Simulation summary

## tetragonal Mo8B4H (space group P-42m, no. 111)
r2SCAN meta-GGA results
net moment: 0.00 μB/atom

## orthorhombic TlZnCl3 (space group P2_12_12_1, no. 19)
r2SCAN+rVV10 results
net moment: 0.00 μB/atom

## trigonal HgZrTe2 (space group P-3m1, no. 164)
r2SCAN+rVV10 results
net moment: 0.00 μB/atom

## orthorhombic HfRhAu2 (space group Pmmn, no. 59)
r2SCAN meta-GGA results
net moment: 0.00 μB/atom

## PbBi2O6 (space group P-31m)
r2SCAN+rVV10 results
net moment: 0.00 μB/atom

## hexagonal BaAu (space group P-6m2, no. 187)
GGA-PBE results
net moment: 0.00 μB/atom

## β-NaFeO2-type LiInS2
r2SCAN meta-GGA results
net moment: 0.00 μB/atom

## orthorhombic MgNiCu (space group Imma, no. 74)
r2SCAN meta-GGA results
net moment: 0.00 μB/atom

## tetragonal Nb2SiTe2 (space group I4/mmm, no. 139)
r2SCAN+rVV10 results
net moment: 0.00 μB/atom

## BaCN2 (space group R-3m)
r2SCAN+rVV10 results
net moment: 0.00 μB/atom

## rhombohedral Ba4Pd9Ag4H2 (space group R-3m, no. 166)
r2SCAN meta-GGA results
net moment: 0.00 μB/atom

## orthorhombic Y3O4Br (space group Cmcm, no. 63)
r2SCAN meta-GGA results
net moment: 0.00 μB/atom

## hexagonal UAl2 (space group P6_3/mmc, no. 194)
r2SCAN meta-GGA results
net moment: 0.00 μB/atom

## orthorhombic AlOI (space group Pca2_1, no. 29)
r2SCAN+D4 results
net moment: 0.00 μB/atom

## orthorhombic ZrIrSi (space group Pnma, no. 62)
r2SCAN meta-GGA results
net moment: 0.00 μB/atom

## Li3Ca3LaN4 (space group Pm)
r2SCAN meta-GGA results
net moment: 0.00 μB/atom

## tetragonal CaAl6 (space group P4_2/mnm, no. 136)
GGA-PBEsol results
net moment: 0.00 μB/atom

## orthorhombic PrSmThAl4 (space group Pmmn, no. 59)
r2SCAN meta-GGA results
remark: 4f moments left out
net moment: 0.15 μB/atom

## NaHf4PtPb2 (space group I4/mcm)
r2SCAN meta-GGA results
net moment: 0.04 μB/atom

## L12 VCo3
GGA-PBE results
net moment: 0.00 μB/atom

## 3R-MoS2
r2SCAN+rVV10 results
net moment: 0.00 μB/atom

## tetragonal CsRh2Si2 (space group I4/mmm, no. 139)
GGA-PBE results
net moment: 0.00 μB/atom

## BaCoN (space group P4/mmm)
r2SCAN+rVV10 results
net moment: 0.00 μB/atom

## monoclinic MgScAlO4 (space group P2/m, no. 10)
r2SCAN meta-GGA results
net moment: 0.00 μB/atom

## orthorhombic YNiGe2 (space group Cmcm, no. 63)
r2SCAN meta-GGA results
net moment: 0.00 μB/atom

## tetragonal Ba2Mo3RuP4 (space group P4_2/mcm, no. 132)
GGA-PBE results
net moment: 0.00 μB/atom

## antifluorite Na2O
r2SCAN meta-GGA results
net moment: 0.00 μB/atom

## B2 OsAl
r2SCAN meta-GGA results
net moment: 0.00 μB/atom

## Rb3Cd2Cl7 (space group I4/mmm)
r2SCAN+rVV10 results
net moment: 0.00 μB/atom

## orthorhombic CsRb2BN2 (space group Cmcm, no. 63)
r2SCAN+rVV10 results
net moment: 0.00 μB/atom

## orthorhombic LiAlSnO4 (space group Imma, no. 74)
r2SCAN meta-GGA results
net moment: 0.00 μB/atom

## hexagonal KMgCl3 (space group P6_3/mmc, no. 194)
r2SCAN+rVV10 results
net moment: 0.00 μB/atom